DFT results

As$_{4}$Cd$_{2}$SiSn (Aem2) was studied in SCAN, where its computed band gap equals 0.00 eV.
AsGa$_{5}$N$_{2}$P$_{2}$ (C222$_{1}$) was studied in WC, where its computed band gap equals 0.56 eV.
BiS$_{3}$Sb$_{3}$ (R-3m) (-2% (0001) biaxial strain) was studied in HSE06+D3(BJ), where its computed band gap equals 0.00 eV.
Ge$_{4}$Lu$_{2}$MnNi$_{3}$ (P-4m2) was studied in PBEsol+DMFT, where its computed band gap equals 0.00 eV.
CGe (P-4m2) (at the lattice parameters of SiC) was studied in optB86b-vdW, where its computed band gap equals 0.00 eV.
Within HSE, MgPbSe$_{2}$ (C2/m) is found to have a computed band gap of 1.22 eV.
Pt$_{2}$Si (P6$_{3}$/mmc) was studied in r²SCAN, where its computed band gap equals 0.00 eV.
Cr$_{2}$Ta$_{3}$ (I4/mmm) was studied in HSE, where its computed band gap equals 0.00 eV.
Ir$_{2}$NSb$_{3}$ (P2$_{1}$) was studied in HSE03, where its computed band gap equals 0.00 eV.
GaN$_{2}$Sc (Cm) (at the lattice parameters of ScAlN$_{2}$) was studied in LAK, where its computed band gap equals 1.47 eV.
Ca$_{3}$CuN$_{2}$O (P4/mmm) (uniaxial [001] strain of +3%) was studied in HSE, where its computed band gap equals 0.00 eV.
Co$_{4}$Si$_{4}$TaTi$_{3}$ (Pmm2) (at the lattice parameters of Ti$_{3}$TaCo$_{4}$Al$_{4}$) was studied in r²SCAN, where its computed band gap equals 0.00 eV.
AsI$_{6}$Li$_{2}$Tl (R-3) was studied in LDA, where its computed band gap equals 1.77 eV.
Within SCAN+rVV10, Ba$_{3}$MoO$_{6}$ (C2/m) (shear strain of +4.5% between the [100] and [010] directions) is found to have a computed band gap of 2.40 eV.
Within HSE, Hf2PdN (Cmcm) (+3% uniaxial strain along [100]) is found to have a computed band gap of 0.00 eV.
When Cs2O (phase not stated) is measured, the band gap is 2.0 eV (film, n-doped surface layer). Cs$_{2}$O (R-3m) was studied in HSE, where its computed band gap equals 1.49 eV.